Computed values

Formula; Case; Theory; Remark; Result
rutile TiO2 with 2 Sc for Ti and 1 W for Ti in 16 formula units; lowest arrangement found, stress-free, space group Cm, the ideal rutile cell's axes a ≤ b, single domain at 0 K and fixed strain; DFT-LDA; "the same calculation in r2SCAN+rVV10 missed its lab check; the rutile cell can't hold a distortion that may lower it; functionals disagree on how polar it is; the cell is polar, so this may be a frozen ferroelectric's response; undoped rutile TiO2 comes out much too soft"; "dielectric constant along b between fields of ±1 MV/cm 145; field-induced polarization at 1 MV/cm along the b axis, for the stiffer field polarity 12.30 μC/cm2; energy-storage density W at E = 1 MV/cm (E ∥ b, stiffer polarity) 5.40 J/cm³; field-induced polarization at 1 MV/cm along b in the softer sense 13.15 μC/cm2; energy-storage density W at E = 1 MV/cm (E ∥ b, softer polarity) 5.86 J/cm³"
anatase TiO2 with 1 La for Ti and 1 P for Ti in 16 formula units; lowest arrangement found, stress-free, space group P1, the ideal anatase cell's axes a ≤ b, single domain at 0 K and fixed strain; DFT-LDA; "the same calculation in r2SCAN+rVV10 missed its lab check; the cell is polar, so this may be a frozen ferroelectric's response"; "dielectric constant along b between fields of ±1 MV/cm 46.0; field-induced polarization at 1 MV/cm along the b axis, for the stiffer field polarity 3.92 μC/cm2; energy-storage density W at E = 1 MV/cm (E ∥ b, stiffer polarity) 1.95 J/cm³; field-induced polarization at 1 MV/cm along b in the softer sense 4.05 μC/cm2; energy-storage density W at E = 1 MV/cm (E ∥ b, softer polarity) 2.02 J/cm³"
(001)-oriented SrZrO3/BaZrO3 perovskite superlattice; 1 and 1 cation planes in turn, stress-free, space group P21/m, pseudocubic axes a ≤ b, single domain at 0 K and fixed strain; r2SCAN+rVV10 with PBEsol's Born charges and ε∞; "not checked against measurements; its symmetry isn't settled"; "finite-field dielectric constant along the stacking direction between ±1 MV/cm 41.8; field-induced out-of-plane polarization at 1 MV/cm 3.61 μC/cm2; stored energy density at an out-of-plane field of 1 MV/cm 1.80 J/cm³"
BaZrO3 perovskite (2 La_Ba + 1 Ba vacancy per 8 f.u.); lowest arrangement found, stress-free, space group Pm, pseudocubic axes a ≤ b ≤ c, single domain at 0 K and fixed strain; DFT (PBEsol); "not checked against measurements; the cell is polar, so this may be a frozen ferroelectric's response"; "large-signal εr (E ∥ a, ±1 MV/cm) 58.9; induced polarization along the a axis at 1 MV/cm for the stiffer field polarity 4.71 μC/cm2; stored energy density at 1 MV/cm along a (stiffer field polarity) 2.31 J/cm³; electric-field-induced polarisation at 1 MV/cm along the softer of the ±a directions 5.54 μC/cm2; a-axis stored energy density U at 1 MV/cm for the softer polarity 2.87 J/cm³"
perovskite-type BaZrO3 co-doped on the Ba sublattice with 1 La and 1 Li per 8 formula units; lowest arrangement found, stress-free, space group Pm, pseudocubic axes a ≤ b ≤ c, single domain at 0 K and fixed strain; DFT-LDA; "not checked against measurements; the field probably drives it into or near another form; the cell is polar, so this may be a frozen ferroelectric's response"; "large-signal εr (E ∥ c, ±1 MV/cm) 79.2; induced polarization at 1 MV/cm in the stiffer direction along the c axis 4.99 μC/cm2; energy-storage density W at E = 1 MV/cm (E ∥ c, stiffer polarity) 2.53 J/cm³; dielectric polarization induced by a c-axis bias of 1 MV/cm of the softer polarity 8.85 μC/cm2; energy storage density at 1 MV/cm in the softer direction along the c axis 5.23 J/cm³"
layered Ruddlesden-Popper perovskite Sr4Zr3O10; (001) film at +2% biaxial strain, space group P21/c, the ideal Ruddlesden-Popper cell's axes a ≤ b, single domain at 0 K and fixed strain; DFT-LDA; "not checked against measurements; the Ruddlesden-Popper cell can't hold tilts that may lower it"; "through-thickness large-signal dielectric constant κ for a ±1 MV/cm field swing 19.1; P(1 MV/cm) − P(0) along the film normal 1.60 μC/cm2; energy density ∫E dP on charging to 1 MV/cm along the surface normal 0.80 J/cm³"
perovskite SrZrO3 with 1 Sc for Zr and 1 F for O in 8 formula units; lowest arrangement found, stress-free, space group P1, pseudocubic axes a ≤ b ≤ c, single domain at 0 K and fixed strain; r2SCAN+rVV10 with PBEsol's Born charges and ε∞; "not checked against measurements; the cell is polar, so this may be a frozen ferroelectric's response"; "large-signal εr (E ∥ c, ±1 MV/cm) 32.2; induced polarization at 1 MV/cm in the stiffer direction along the c axis 2.76 μC/cm2; energy-storage density W at E = 1 MV/cm (E ∥ c, stiffer polarity) 1.37 J/cm³; dielectric polarization induced by a c-axis bias of 1 MV/cm of the softer polarity 2.77 μC/cm2; energy storage density at 1 MV/cm in the softer direction along the c axis 1.38 J/cm³"
B1 CaO with 2 substitutional Mg on the Ca sublattice per 16-formula-unit supercell; one quasi-random cell, stress-free, space group Fmmm, pseudocubic axes a ≤ b ≤ c, single domain at 0 K and fixed strain; r2SCAN+rVV10 with PBEsol's Born charges and ε∞; not checked against measurements; "large-signal εr (E ∥ c, ±1 MV/cm) 16.7; induced polarization along c at 1 MV/cm 1.39 μC/cm2; stored energy density at 1 MV/cm along the c axis 0.70 J/cm³"